Crystal  Space group  System  Method  Remark  Result  observed
α-calcium fluoride  -  lanthanum dopant on a calcium site (La_Ca), spin state with total moment 1 μB for defect charge 0 and 0 μB for defect charge -1, metastable form of the defect at charge 0  DFT (r2SCAN)  this method missed its lab check  ε(−/0) − Ev 7.31 eV; Ec − ε(−/0) 0.73 eV  -
4H-SiC  P63mc  Ga on Si's site next to interstitial C, in its lowest form at each charge  DD-r2SCAN  not checked against measurements  ε(−/0) − Ev 2.20 eV; d(ET − EV)/dp, 0/-1 level 2 meV/GPa; pressure coefficient of the (0/-1) transition level relative to the conduction band, as depth below the CBM 1 meV/GPa  -
Al4Sb3As  P-43m, cubic  copper at an interstitial site (Cu_i), chemically ordered alloy  G0W0@r2SCAN + r2SCAN+rVV10 relaxation energies  a lower state may be missing; spin-orbit coupling matters here, and is left out; less sure for a partly filled d or f shell; not converged with the cell's size; not checked against measurements  ε(0/+) − Ev 1.45 eV  -
rhombohedral LaAlO3  R-3c  N on O's site next to a vacancy of Al, in its lowest form at each charge  DFT (r2SCAN)  the pair may not be bound; not checked against measurements  ε(3−/+) − Ev 1.73 eV  -
wurtzite aluminum nitride  P63mc, hexagonal  iridium dopant on an aluminum site (Ir_Al), net spin moment: 1 μB for charge +1, 2 μB for charge 0  hybrid DFT (HSE06)  -  ε(0/+) − Ev 2.30 eV; Ec − ε(0/+) 3.30 eV  -
monoclinic gallium(III) oxide  -  phosphorus dopant on an oxygen site (P_O), O site, CN = 3 (Ga), d_avg = 1.91 Å, M = 0 μB (q = +3), 1 μB (q = +2), metastable at q = +3  DFT (r2SCAN)  it has rearranged away from the named sites; one charge is never the lowest (negative U); this method missed its lab check  ε(2+/3+) − Ev 1.82 eV; Ec − ε(2+/3+) 1.21 eV  -
HfZrO4  Pc  S on O's site, on the O site with 2 Hf + 1 Zr neighbours at a mean 2.11 Å, net spin 1 μB at charge +3 and 0 μB at charge +2, in a metastable form at charge +2  DD-r2SCAN  one charge is never the lowest (negative U)  ε(2+/3+) − Ev 1.18 eV; Ec − ε(2+/3+) 5.15 eV  -
tausonite (STO)  -  erbium dopant on a titanium site (Er_Ti)  hybrid DFT (HSE06)  the host's gap is unsure; set by a bond between the host's own atoms, which hardly bind the guest; not checked against measurements; 4f levels left out  ε(−/+) − Ev 0.60 eV; Ec − ε(−/+) 2.73 eV  -
N-for-O substitution in amorphous In-Zn oxide with 5 In to every 1 Zn  -  3-fold O site, pre-defect bonds to In of 2.05/2.09/2.09 Å  hybrid DFT (HSE06)  a learned potential made the glass; not checked against measurements, and a related check on crystals missed; one site in one model; may include the glass's own relaxation; includes a lasting rearrangement of the glass  ε(−/+) − Ev 1.42 eV  -
interstitial Hf in a-SiN:H with 20 at.% H  -  mean of per-cell minimum-energy sites  DFT (r2SCAN)  not checked against measurements; the glass is a bond-switching model  ε(2+/4+) − Ev 0.33 eV; ε(0/2+) − Ev 1.35 eV  -
cubic diamond (carbon)  -  substitutional nitrogen (N_C), net spin moment: 0 μB for charge +1, 1 μB for charge 0  DD-r2SCAN  -  ε(0/+) − Ev 3.43 eV; Ec − ε(0/+) 2.16 eV  C (diamond, Fd-3m): defect level below the conduction band = 1.7 eV (for N, donor), defect level below the conduction band = 1.7 eV (for N, donor, deep level)
Si substitutional at the Se site of freestanding single-layer 1T-HfSe2  -  -  rev-vdW-DF2  such values missed their lab check  ε(+/2+) − Ev 0.16 eV; Ec − ε(+/2+) 0.41 eV; (+2/+1) transition level referenced to vacuum -5.54 eV; ε(0/+) − Ev 0.23 eV; Ec − ε(0/+) 0.34 eV; (+1/0) transition level referenced to vacuum -5.46 eV  -